Simulation summary

ordered Si0.25Ge0.75C, two-dimensional structure / GGA-PBE (remark: doubtful: the cell and its end members may not have kept one structure) / enthalpy of mixing from the two-dimensional end members SiC and GeC of the same structure type: 4.048 meV per atom
ZrS (P4/nmm), Te substituting for S, 1 in 16 / LDA / N(E) within ~0.4 eV of EF: 0.572 states/eV per atom
tetragonal strontium carbide (#139), Sr-site Y (YSr), substituted fraction x = 1/8 / r²SCAN / substitution energy E_sub: -0.2 eV
Mo2WS3Se3 (#8), two-dimensional structure, 1L nanosheet / rev-vdW-DF2 (remark: doubtful) / electron affinity (EA): 3.7 eV
Y2BiO2 (I4/mmm), (100) surface, 5.8 Å film / SevenNet-0 (machine-learned potential) / surface energy: 0.7 J/m2
Ba2ZrTiO6 (Fm-3m), neutral O vacancy, 30-atom cell, from the pure elements / GGA-PBEsol / formation enthalpy: 6.1 eV
PtSeTe (#164) / r²SCAN / N(E) within ~0.2 eV of EF: 0.349 states/eV per atom
MoSTe (#156), two-dimensional structure, 1L nanosheet / LDA (remark: doubtful: it includes the strain energy of another functional's geometry) / formation enthalpy: -0.6 eV/atom
ZrHf5N6 (#10), N-site C (CN) (site 1 of 4), 8.33% C doping / r²SCAN / N(E) within ~0.4 eV of EF: 0.277 states/eV per atom
Pt3SSe5 (#8), two-dimensional structure, 1L nanosheet / PBE+D3(BJ) (remark: doubtful) / electron affinity (EA): 4.2 eV
C54 TiGe2 (Fddd), (010) surface, 8.7 Å film / GGA-PBE / N(E) within ~0.2 eV of EF: 0.552 states/eV per atom
Ag (silver) (#166), (0001) face, 21.0 Å thick film / revPBE / vacuum work function: 4.3 eV; vs experiment: Ag (Fm-3m): work function = 4.7 eV (photoelectric)
ordered Hf0.75Zr0.25O2 (#25), neutral H at an interstitial site (H_i), vs. pure elements, 24 atoms/cell / SevenNet-l3i5 (machine-learned potential) / formation enthalpy: 2.0 eV
TiNb3N4 (#187), N-site C (CN) (next to 6 Nb), 25% C doping / r²SCAN / N(E) within ~0.4 eV of EF: 0.508 states/eV per atom
CuGaTe2 (copper gallium telluride) (#166), (11-20) face, 6.1 Å thick film / GGA-PBE / surface energy: 0.4 J/m2
Sn2GeN4 (#11) / r²SCAN / average electron effective mass: 0.15 m_0